| formula | case | method | remark | result |
|---|---|---|---|---|
| hydroxylated α-Al₂O₃(0001) (15.3 bridging OH/nm²) | ordered monolayer of the silanetriol C11H26O4Si (O-H* + R-Si(OH)3 → O-Si(OH)2R* + H2O, R = 11-hydroxyundecyl), molecular coverage 3.41 nm⁻², 2 per periodic cell | rev-vdW-DF2 | the silanes aren't cross-linked | total number of gauche linkages in the tails 0 per cell; avg. no. of bonds to substrate 1 per molecule; mean bonding distance between silicon in the molecule and oxygen in the surface 1.65 Å |
| bare Mo(110) substrate | ordered monolayer of the sulfonic acid C12H26O3S (R-SO3H → RSO3* + ½ H2, R = dodecyl), molecular coverage 4.09 nm⁻², 2 per periodic cell | rev-vdW-DF2 | - | total number of gauche linkages in the tails 0 per cell; avg. no. of bonds to substrate 3 per molecule; mean bonding distance between oxygen in the molecule and molybdenum in the surface 2.26 Å |
| bare Cu(111) substrate | ordered monolayer of the carboxylic acid C7H5F9O2 (R-COOH → RCOO* + ½ H2, R = 1H,1H,2H,2H-perfluorohexyl), molecular coverage 3.04 nm⁻², 1 per periodic cell | rev-vdW-DF2 | - | total number of gauche linkages in the tails 0 per cell; avg. no. of bonds to substrate 2 per molecule; mean bonding distance between oxygen in the molecule and copper in the surface 2.00 Å |
| bare monoclinic HfO2(-111) | ordered monolayer of the phosphonic acid C11H26NO3P (R-PO(OH)2 → RPO3H* + H*, R = 11-aminoundecyl, H* on a surface anion), 2.29 molecules per nm², 1 per cell | rev-vdW-DF2 | protons moved, so the layer isn't quite the equation's product | total number of gauche linkages in the tails 0 per cell; avg. no. of bonds to substrate 3 per molecule; mean bonding distance between oxygen in the molecule and hafnium in the surface 2.17 Å |
| bare W(110) | ordered monolayer of the phosphonic acid C8H19O3P (R-PO(OH)2 → RPO3* + H2, R = octyl), 4.04 molecules per nm², 2 per cell | rev-vdW-DF2 | - | total number of gauche linkages in the tails 0 per cell; avg. no. of bonds to substrate 3 per molecule; mean bonding distance between oxygen in the molecule and tungsten in the surface 2.07 Å |
| bare Ru(0001) substrate | ordered monolayer of the amine C12H27N (R-NH2 → RNH2*, R = dodecyl), molecular coverage 3.97 nm⁻², 1 per periodic cell | rev-vdW-DF2 | - | total number of gauche linkages in the tails 0 per cell; avg. no. of bonds to substrate 1 per molecule; adsorbate–surface N–Ru bond length 2.23 Å |
| bare Ir(111) substrate | ordered monolayer of the thiol C12H26S (R-SH → RS* + ½ H2, R = dodecyl), molecular coverage 5.24 nm⁻², 1 per periodic cell | rev-vdW-DF2 | - | total number of gauche linkages in the tails 0 per cell; avg. no. of bonds to substrate 3 per molecule; mean bonding distance between sulfur in the molecule and iridium in the surface 2.54 Å |
| pristine (100) face of TiN | ordered monolayer of the phosphonic acid C10H6F17O3P (R-PO(OH)2 → RPO3* + H2, R = 1H,1H,2H,2H-perfluorodecyl), molecular coverage 3.74 nm⁻², 2 per periodic cell | rev-vdW-DF2 | - | total number of gauche linkages in the tails 0 per cell; avg. no. of bonds to substrate 3 per molecule; mean bonding distance between oxygen in the molecule and titanium in the surface 2.00 Å |
| Si(111), with one H on each top Si atom | ordered monolayer of the alkyne C20H38 (Si-H* + R-C≡CH → Si-CH=CHR*, R = octadecyl), 3.13 molecules per nm², 2 per cell | rev-vdW-DF2 | - | total number of gauche linkages in the tails 0 per cell; avg. no. of bonds to substrate 1 per molecule; mean bonding distance between carbon in the molecule and silicon in the surface 1.87 Å |